Compound  Case  Theory  Remark  Result
amorphous InGaZnO_x (In/Ga/Zn molar ratio 1/2/1)  Ga atom (bonded to 5 O; 3.56 Å from the defect) at interstitial H (charge -1; as H on metal; nearest metals Zn at 1.8 Å, In at 1.9 Å, Zn at 2.8 Å, Ga at 3.0 Å and Zn at 3.2 Å)  LAK on r2SCAN geometries  such values missed their lab check; a learned potential made the glass; usually not the lowest form at this charge; includes a lasting rearrangement of the glass  ⁷¹Ga quadrupole coupling C_Q (eQV_zz/h) 13.7 MHz
amorphous phase of InGaZnO₄ (270 K/ps quench)  Ga atom (bonded to 4 O; 3.96 Å from the defect) at an O vacancy (charge 0; the missing O was bonded to 2 In, 1 Ga and 1 Zn; nearest metals Ga at 1.5 Å, Zn at 2.2 Å, In at 2.3 Å, In at 2.8 Å and Ga at 3.3 Å)  LAK on r2SCAN geometries  such values missed their lab check; a learned potential made the glass; the sign means little, as η is near 1  ⁷¹Ga quadrupole coupling C_Q (eQV_zz/h) 11.8 MHz
amorphous Ga-Zn-O with Ga:Zn = 5:1  Ga atom (bonded to 5 O; 3.37 Å from the defect) at an O vacancy holding two H (charge +2; as one H on metal and a hydroxyl; the missing O was bonded to 2 Ga and 2 Zn; nearest metals Ga at 1.8 Å, Zn at 2.2 Å, Ga at 2.3 Å, Zn at 2.5 Å and Ga at 3.2 Å)  LAK on r2SCAN geometries  such values missed their lab check; a learned potential made the glass  ⁷¹Ga quadrupole coupling C_Q (eQV_zz/h) -17.7 MHz
amorphous Ga-Zn-O with Ga:Zn = 2:1  Ga atom (bonded to 4 O; 2.46 Å from the defect) at an O vacancy holding two H (charge +2; as one H on metal and a hydroxyl; the missing O was bonded to 3 Ga; nearest metals Ga at 1.6 Å, Ga at 2.0 Å, Ga at 2.7 Å, Ga at 3.4 Å and Ga at 3.4 Å)  r2SCAN  such values missed their lab check; a learned potential made the glass; includes a lasting rearrangement of the glass  ⁷¹Ga quadrupole coupling C_Q (eQV_zz/h) 20.6 MHz; η (EFG) 0.88
amorphous InGaZnO_x (In/Ga/Zn molar ratio 1/1/4)  Ga atom (with a share of the trapped electrons; neighbours O at 1.88, 1.92 and 2.00 Å; nearest metal In at 2.82 Å; 1.39 Å from the defect) at an O vacancy (charge 0; the missing O was bonded to 1 In, 1 Ga and 1 Zn; nearest metals Ga at 1.4 Å, In at 1.8 Å, Zn at 2.5 Å, In at 3.5 Å and In at 3.5 Å)  LAK on r2SCAN geometries  such values missed their lab check; a learned potential made the glass  ⁷¹Ga quadrupole coupling C_Q (eQV_zz/h) 22.0 MHz; η (EFG) 0.47
amorphous In-Ga-O with In:Ga = 1:2  Ga atom (bonded to 5 O; 3.79 Å from the defect) at an O vacancy holding two H (charge 0; as two H on metals; the missing O was bonded to 4 Ga; nearest metals Ga at 1.6 Å, Ga at 2.1 Å, Ga at 2.3 Å, Ga at 2.3 Å and Ga at 3.2 Å)  r2SCAN  such values missed their lab check; a learned potential made the glass  ⁷¹Ga quadrupole coupling C_Q (eQV_zz/h) -14.5 MHz; η (EFG) 0.81
amorphous InGaZnO_x (In/Ga/Zn molar ratio 1/3/2)  Ga atom (bonded to 4 O; 3.63 Å from the defect) at interstitial H (charge -1; as a hydroxyl; nearest metals Zn at 2.4 Å, Zn at 2.5 Å, Ga at 2.5 Å, Zn at 2.8 Å and In at 3.1 Å)  HSE06 on r2SCAN geometries  such values missed their lab check; a learned potential made the glass; metals trap two of the electrons, and in HSE06 such forms are almost never as stable as charge +1; includes a lasting rearrangement of the glass  ⁷¹Ga quadrupole coupling C_Q (eQV_zz/h) -22.5 MHz
amorphous InGaZnO_x (In/Ga/Zn molar ratio 1/1/2)  Ga atom (bonded to 4 O at 1.82 to 1.84 Å), defect-free, quenched sample 4  r2SCAN  such values missed their lab check; a learned potential made the glass; the sign means little, as η is near 1  ⁷¹Ga quadrupole coupling C_Q (eQV_zz/h) 6.7 MHz; η (EFG) 0.91
amorphous InGaZnO_x (In/Ga/Zn molar ratio 4/1/1)  Ga atom (bonded to 6 O; 3.25 Å from the defect) at interstitial H (charge -1; as H on metal; nearest metals In at 1.7 Å, In at 2.1 Å, In at 3.1 Å, Ga at 3.2 Å and Ga at 3.4 Å)  HSE06 on r2SCAN geometries  such values missed their lab check; a learned potential made the glass; usually not the lowest form at this charge; the sign means little, as η is near 1  ⁷¹Ga quadrupole coupling C_Q (eQV_zz/h) -11.8 MHz
amorphous InGaZnO_x (In/Ga/Zn molar ratio 2/3/1)  Ga atom (bonded to 4 O; 3.73 Å from the defect) at interstitial H (charge +1; as a hydroxyl; nearest metals Ga at 2.4 Å, In at 2.6 Å, In at 2.9 Å, Zn at 3.0 Å and Ga at 3.1 Å)  r2SCAN  such values missed their lab check; a learned potential made the glass; includes a lasting rearrangement of the glass  ⁷¹Ga quadrupole coupling C_Q (eQV_zz/h) -20.1 MHz; η (EFG) 0.57
amorphous In-Ga-Zn oxide (In:Ga:Zn = 1:4:1)  Ga atom (bonded to 5 O; 3.13 Å from the defect) at an O vacancy (charge 0; the missing O was bonded to 3 Ga; nearest metals Ga at 1.5 Å, Ga at 1.7 Å, Ga at 2.3 Å, Ga at 3.1 Å and Zn at 3.1 Å)  HSE06 on r2SCAN geometries  such values missed their lab check; a learned potential made the glass  ⁷¹Ga quadrupole coupling C_Q (eQV_zz/h) 18.8 MHz
amorphous InGaZnO_x (In/Ga/Zn molar ratio 5/1/3)  Ga atom (bonded to 4 O; 3.09 Å from the defect) at interstitial H (charge -1; as a hydroxyl; nearest metals Zn at 2.3 Å, Zn at 2.6 Å, Zn at 2.6 Å, In at 2.7 Å and Ga at 3.0 Å)  HSE06 on r2SCAN geometries  such values missed their lab check; a learned potential made the glass; it may ionize in a larger cell; metals trap two of the electrons, and in HSE06 such forms are almost never as stable as charge +1  ⁷¹Ga quadrupole coupling C_Q (eQV_zz/h) 15.6 MHz
amorphous Ga-Zn oxide (Ga:Zn = 1:2)  Ga atom (with a share of the trapped electrons; neighbours O at 1.85, 1.91 and 1.99 Å; nearest metal Ga at 2.42 Å; 1.72 Å from the defect) at an O vacancy (charge 0; the missing O was bonded to 2 Ga and 2 Zn; nearest metals Ga at 1.6 Å, Ga at 1.7 Å, Zn at 2.6 Å, Zn at 2.8 Å and Zn at 3.3 Å)  HSE06 on r2SCAN geometries  such values missed their lab check; a learned potential made the glass; includes a lasting rearrangement of the glass  ⁷¹Ga quadrupole coupling C_Q (eQV_zz/h) -30.8 MHz; η (EFG) 0.45
amorphous form of Ga₂O₃  Ga atom (bonded to 4 O; 3.14 Å from the defect) at an O vacancy (charge +2; the missing O was bonded to 4 Ga; nearest metals Ga at 1.9 Å, Ga at 2.1 Å, Ga at 2.4 Å, Ga at 2.6 Å and Ga at 3.1 Å)  r2SCAN  such values missed their lab check; a learned potential made the glass  ⁷¹Ga quadrupole coupling C_Q (eQV_zz/h) 10.7 MHz; η (EFG) 0.34
amorphous InGaZnO_x (In/Ga/Zn molar ratio 2/1/1)  Ga atom (neighbours O at 1.85, 1.92, 1.92 and 1.95 Å; H at 1.90 Å; nearest metal In at 2.99 Å; 1.9 Å from the defect) at interstitial H (charge -1; as H on metal; nearest metals Ga at 1.9 Å, In at 2.0 Å, Zn at 2.5 Å, In at 3.0 Å and In at 3.1 Å)  HSE06 on r2SCAN geometries  such values missed their lab check; a learned potential made the glass; usually not the lowest form at this charge  ⁷¹Ga quadrupole coupling C_Q (eQV_zz/h) 9.6 MHz; η (EFG) 0.63
amorphous In-Ga-Zn oxide (In:Ga:Zn = 10:1:1)  Ga atom (bonded to 4 O; 3.84 Å from the defect) at an O vacancy (charge 0; the missing O was bonded to 3 In; nearest metals In at 1.4 Å, In at 2.1 Å, In at 2.2 Å, In at 3.2 Å and In at 3.6 Å)  HSE06 on r2SCAN geometries  such values missed their lab check; a learned potential made the glass  ⁷¹Ga quadrupole coupling C_Q (eQV_zz/h) -11.2 MHz